Calculated properties

When Ca2Cu4Ga3Ge (space group P-4m2) is calculated with r2SCAN meta-GGA, the 3d-projected electron count per Cu site in the occupied bands is 9.7, the Cu 3d-band center vs. EF (occupied states) is -3.42 eV, the 4s-projected electron count per Ga site in the occupied bands is 1.4, the Ga 4s-band center vs. EF (occupied states) is -6.40 eV, the 4p-projected electron count per Ga site in the occupied bands is 2.8 and the Ga 4p-band center vs. EF (occupied states) is -2.63 eV.

We ran r2SCAN meta-GGA on tetragonal Pd6AgGa (space group P4/mmm) and found that its 4p-projected electron count per Ga site in the occupied bands is 2.0 and its Ga 4p-band center vs. EF (occupied states) is -3.92 eV.

When orthorhombic VFe4Ga3 (space group Fmmm) is calculated with r2SCAN meta-GGA, the 4p-projected electron count per Ga site in the occupied bands is 2.6 and the Ga 4p-band center vs. EF (occupied states) is -4.19 eV.

When tetragonal Ba4GaBi4 (space group P42/nmc) is calculated with r2SCAN+rVV10, the 5p-projected electron count per Ba site in the occupied bands is 6.0, the Ba 5p-band center vs. EF (occupied states) is -13.41 eV, the 4s-projected electron count per Ga site in the occupied bands is 1.2, the Ga 4s-band center vs. EF (occupied states) is -6.21 eV, the 4p-projected electron count per Ga site in the occupied bands is 2.2 and the 6s-projected electron count per Bi site in the occupied bands is 1.8.

When monoclinic Cu2CoB2O6 (space group P21/c) is calculated with r2SCAN+U, the 3d-projected electron count per Cu site in the occupied bands is 9.2, the DOS-weighted average of E − E_VBM over occupied Cu 3d states is -3.71 eV, the 3d-projected electron count per Co site in the occupied bands is 7.2, the DOS-weighted average of E − E_VBM over occupied Co 3d states is -2.47 eV, the 2p-projected electron count per B site in the occupied bands is 1.1 and the DOS-weighted average of E − E_VBM over occupied B 2p states is -5.98 eV.

We ran r2SCAN meta-GGA on tetragonal Hf2Pd9Sb (space group P4/mmm) and found that its 5p-projected electron count per Sb site in the occupied bands is 3.2 and its Sb 5p-band center vs. EF (occupied states) is -4.65 eV.

When monoclinic KSrMnCl6 (space group C2/c) is calculated with r2SCAN+U+rVV10, the 3p-projected electron count per K site in the occupied bands is 6.0, the DOS-weighted average of E − E_VBM over occupied K 3p states is -11.68 eV, the 3d-projected electron count per Mn site in the occupied bands is 5.0, the DOS-weighted average of E − E_VBM over occupied Mn 3d states is -3.78 eV, the 3p-projected electron count per Cl site in the occupied bands is 5.6 and the DOS-weighted average of E − E_VBM over occupied Cl 3p states is -1.86 eV.

When orthorhombic KTl2Sb (space group Cmcm) is calculated with r2SCAN+rVV10, the 3p-projected electron count per K site in the occupied bands is 6.0, the K 3p-band center vs. EF (occupied states) is -15.49 eV, the 6s-projected electron count per Tl site in the occupied bands is 1.7, the Tl 6s-band center vs. EF (occupied states) is -6.18 eV, the 6p-projected electron count per Tl site in the occupied bands is 1.6 and the Tl 6p-band center vs. EF (occupied states) is -3.26 eV.

We ran r2SCAN meta-GGA on monoclinic Sc5Se2 (space group C2/c) and found that its 3d-projected electron count per Sc site in the occupied bands is 1.9, its Sc 3d-band center vs. EF (occupied states) is -1.34 eV, its 4p-projected electron count per Se site in the occupied bands is 4.7 and its Se 4p-band center vs. EF (occupied states) is -5.22 eV.

When orthorhombic Ca6MgAu2 (space group Immm) is calculated with r2SCAN meta-GGA, the 5d-projected electron count per Au site in the occupied bands is 9.8 and the Au 5d-band center vs. EF (occupied states) is -4.87 eV.

We ran r2SCAN meta-GGA on monoclinic EuAgW2O8 (space group C2/m) and found that its 4d-projected electron count per Ag site in the occupied bands is 9.9, its DOS-weighted average of E − E_VBM over occupied Ag 4d states is -1.14 eV, its 5d-projected electron count per Eu site in the occupied bands is 1.1, its DOS-weighted average of E − E_VBM over occupied Eu 5d states is -3.73 eV, its 4f-projected electron count per Eu site in the occupied bands is 6.2 and its DOS-weighted average of E − E_VBM over occupied Eu 4f states is -1.19 eV.

We ran r2SCAN meta-GGA on rhombohedral Ni4Al3Si (space group R3) and found that its 3d-projected electron count per Ni site in the occupied bands is 8.9, its Ni 3d-band center vs. EF (occupied states) is -2.74 eV, its 3p-projected electron count per Al site in the occupied bands is 2.4, its Al 3p-band center vs. EF (occupied states) is -4.84 eV, its 3p-projected electron count per Si site in the occupied bands is 3.0 and its Si 3p-band center vs. EF (occupied states) is -5.15 eV.

We ran r2SCAN+U+rVV10 on trigonal KNiAsCl6 (space group P312) and found that its 4p-projected electron count per As site in the occupied bands is 2.2, its 3p-projected electron count per Cl site in the occupied bands is 5.5 and its DOS-weighted average of E − E_VBM over occupied Cl 3p states is -2.21 eV.

We ran r2SCAN+rVV10 on PrDyYb2S6 (space group P21/m) and found that its 5d-projected electron count per Pr site in the occupied bands is 1.8, its 5d-projected electron count per Dy site in the occupied bands is 1.8, its 5d-projected electron count per Yb site in the occupied bands is 1.9, its 4f-projected electron count per Yb site in the occupied bands is 13.3, its Yb 4f-band center vs. EF (occupied states) is -1.63 eV and its 3p-projected electron count per S site in the occupied bands is 4.7.

We ran r2SCAN meta-GGA on orthorhombic Sr2Ga3Ge4 (space group Cmce) and found that its 4s-projected electron count per Ga site in the occupied bands is 1.2, its Ga 4s-band center vs. EF (occupied states) is -6.42 eV, its 4p-projected electron count per Ga site in the occupied bands is 2.1, its Ga 4p-band center vs. EF (occupied states) is -4.09 eV, its 4s-projected electron count per Ge site in the occupied bands is 1.5 and its Ge 4s-band center vs. EF (occupied states) is -7.97 eV.

When orthorhombic SnBiAsS (space group Pmm2) is calculated with r2SCAN+rVV10, the 4s-projected electron count per As site in the occupied bands is 1.7, the As 4s-band center vs. EF (occupied states) is -11.09 eV, the 4p-projected electron count per As site in the occupied bands is 3.6, the As 4p-band center vs. EF (occupied states) is -3.40 eV, the 3p-projected electron count per S site in the occupied bands is 4.6 and the S 3p-band center vs. EF (occupied states) is -3.98 eV.